tetragonal TmAgTe2 / r2SCAN / modulus of elasticity in shear 24 GPa / Young modulus 61 GPa
Be$_{5}$PoTe$_{4}$ (I$\bar{4}$m2) / r2SCAN+rVV10 / K$_{0}$ 59 GPa
V$_{2}$O (P4$_{2}$/mnm) / r2SCAN / largest site-resolved magnetic moment 1.18 Bohr magnetons / magnetization 0.00 T / magnitude of the spin polarisation of the Fermi-level density of states 0.00 % / energy of the lowest non-ferromagnetic order relative to the ferromagnetic state -50 meV per magnetic atom
RhPO4 (Imma) / r2SCAN / E$_{form}$ -1.72 eV per atom
AlGe2P (R3m), temperature: 300, grain: 20 / Boltzmann equation in PET-MAD, on a structure that the potential relaxed and DFT didn't / wave-like tunneling fraction of κ$_{L}$ at 300 K from the Boltzmann transport equation with a machine learning potential 0.28 % / fraction of the scattering of heat-carrying phonons arising from four-phonon (4ph) processes at 300 K in a Boltzmann transport calculation with a machine learning interatomic potential (MLIP) 8.9 % / phonon mean free path at which the normalized cumulative κ$_{L}$ reaches 0.5 (BTE with an MLFF, T = 300 K) 155.7 nm / a-axis lattice thermal conductivity at 300 K (BTE, machine-learned potential) 46.77 W m⁻¹ K⁻¹ / lattice thermal conductivity along the b axis at 300 K from the Boltzmann transport equation with a machine-learning potential 46.77 W m⁻¹ K⁻¹ / c-axis κ$_{lat}$ at 300 K from Boltzmann transport with a machine-learned force field 34.91 W m⁻¹ K⁻¹
indium (P6$_{3}$/mmc) / r2SCAN / modulus of elasticity in shear 6 GPa / Young modulus 16 GPa; vs expt.: In (A6, I4/mmm): shear modulus 3.68 GPa; In (I4/mmm): Young's modulus 10.5 GPa (298 K)
Ag4AsSe4I (I-4) / HSE06 / computed direct band gap 1.23 eV / computed band gap including spin-orbit coupling 1.02 eV
RhSiSe (Pbca) / r2SCAN+rVV10 / volume per atom 16.9 A^3/atom
NiV$_{2}$Se$_{6}$(20$\bar{1}$) slab (C2/m), non-spin-polarized / r2SCAN / surface formation energy 0.06 J/m^2
LuCo$_{2}$Si$_{2}$ (I4/mmm) / PBEsol / ρ(300 K) 13.6 μΩ·cm
CrSi2-type WAl$_{2}$(0001) slab / r2SCAN / surface formation energy 1.99 J/m^2
BeSiB$_{2}$As$_{4}$ (I$\bar{4}$) / DD-RSH-CAM with spin-orbit coupling / computed band gap 1.30 eV
InGa$_{3}$Bi$_{3}$As (R3m) / Meep, on r2SCAN / wire-grid polarizer extinction ratio at 365 nm 50.3 dB / wire-grid polarizer transmittance at 365 nm 60 %
InAs$_{3}$Te$_{6}$ (Cm) / HSEsol / computed direct band gap 0.90 eV / computed band gap including spin-orbit coupling 0.47 eV / D$_{calc}$ 6.41 g/cc / E$_{compound}$ − E$_{competing}$ phases 24 meV per atom
AlB2-type magnesium diboride (P6/mmm) / G0W0 from r2SCAN / hot-electron lifetime at 2 eV (G0W0) 6.9 fs / electron IMFP at 2 eV (G0W0) 9.4 nm / electron IMFP at 5 eV (G0W0) 2.6 nm / quasihole lifetime at 2 eV from one-shot GW 4.5 fs / G0W0 hole inelastic mean free path at 2 eV 3.9 nm
Cu$_{8}$Al (I4/mmm) / r2SCAN / modulus of elasticity in shear 56 GPa / Young modulus 150 GPa
CdGe$_{6}$Te$_{7}$ (R3), temperature: 600, carriers: holes, doping: 19 / r2SCAN / polar optical phonon scattering rate of holes in the pure crystal at 600 K 50.5 per ps / hole deformation potential 2.4 eV / AMSET input high-frequency relative permittivity 34.5
scandium(III) telluride (Fddd), temperature: 300 / r2SCAN / lattice contribution to the thermal conductivity at 300 K, maximized over direction (Boltzmann equation, r2SCAN functional) 3.41 W m⁻¹ K⁻¹ / average LTC at 300 K excluding isotope scattering, from r2SCAN Boltzmann transport calculations 3.23 W m⁻¹ K⁻¹ / four-phonon scattering rate of heat-carrying phonons normalized to their total rate at 300 K (Boltzmann equation, r2SCAN functional) 4.8 % / Λ at κ$_{cum}$/κ$_{L}$ = 0.5 (r2SCAN phonon BTE, 300 K) 79.0 nm / a-axis lattice thermal conductivity at 300 K (r2SCAN, phonon BTE) 3.19 W m⁻¹ K⁻¹ / b-axis lattice thermal conductivity at 300 K from the Boltzmann transport equation with r2SCAN 3.41 W m⁻¹ K⁻¹
Tl$_{4}$PbBi$_{3}$ (P4/mmm) / r2SCAN / magnetization M 0.00 μB/atom
La$_{2}$MgS$_{3}$ (P$\bar{3}$m1) / r2SCAN+rVV10 / K$_{0}$ 80 GPa
Mn$_{5}$Ni (Amm2) / r2SCAN / D$_{calc}$ 6.88 g/cc / E$_{compound}$ − E$_{competing}$ phases 25 meV per atom / cohesive energy per atom 3.54 eV per atom / electronic DOS g(E$_{F}$) 0.46 per eV per atom
beryllium chloride (P2$_{1}$3) / PBE0 (remark: without LO-TO splitting) / highest Γ-point phonon frequency 763 cm^-1
MgZr$_{2}$H$_{6}$ (P$\bar{3}$m1), spin-orbit: if heavy / phonons alone in r2SCAN, at 300 K / ρ$_{ph}$(300 K) from r2SCAN with any SOC correction 18.09 μΩ·cm / electronic mean free path ℓ at T = 300 K from r²SCAN, with any spin–orbit coupling correction included 12.0 nm
MgHfTeO$_{6}$ (P4$_{2}$nm) / r2SCAN / volume per atom 11.6 A^3/atom
SnGeSeS (Pmc2$_{1}$) / r2SCAN's bands fitted to HSE06's (with spin-orbit coupling) / SOC-included HSE06 gap of the input bands 0.78 eV
Pd$_{2}$Al(210) slab (Fm$\bar{3}$m) / PBEsol / surface formation energy 1.48 J/m^2
Tl3Er7In6O24 (R-3) / r2SCAN / volume per atom 14.0 A^3/atom
LuAu2ScS4 (Pmc21), (001) surface / r2SCAN / surface formation energy 0.42 J/m^2
HgCd7S16 (R-3), temperature: 300 / r2SCAN+rVV10 / κ$_{ph}$ ∥ c (300 K, BTE, r2SCAN) 1.62 W m⁻¹ K⁻¹
Re$_{8}$RuOs (Amm2) / time-dependent r2SCAN / energy of the dominant peak in the electron energy-loss spectrum from time-dependent DFT 29.0 eV
Ga2SbAs (Pmn21), (110) surface / r2SCAN / surface formation energy 0.50 J/m^2
Be$_{2}$Ge$_{5}$N$_{8}$ (Pnma) / r2SCAN / E$_{form}$ -0.42 eV per atom